| Formula | Space group | Case | Theory | Remark | Result |
|---|---|---|---|---|---|
| monoclinic ZrO2 | P21/c | La on Zr's site next to Nb on Zr's site, charge +1, spin 1/2, about C1 symmetry, nucleus: Zr with 7 O at 2.01 to 2.50 Å, 2.21 Å from the atom with the most spin | r2SCAN on HSE06 geometries | a lower, rearranged state exists | C_Q(⁹¹Zr) -54.1 MHz; N↑ − N↓ in the atom's Voronoi cell -0.014 electrons |
| HfZrO4 | Pc | F on O's site next to Sr on Hf's site, polar orthorhombic phase, Hf and Zr in alternate (001) planes, charge 0, spin 1/2, on the O site with 2 Hf and 1 Zr at a mean 2.11 Å, about C1 symmetry, nucleus: Zr with 7 O at 2.06 to 2.21 Å, 3.18 Å from the atom with the most spin | HSE06 | this charge is never the stable one; the defect's images may have set the spin's place | C_Q(⁹¹Zr) 19.7 MHz; quadrupole asymmetry parameter 0.23; N↑ − N↓ in the atom's Voronoi cell -0.007 electrons; s-projected spin magnetization within the atom's PAW sphere -0.001 electrons; d-orbital spin population in the atom's PAW sphere -0.005 electrons |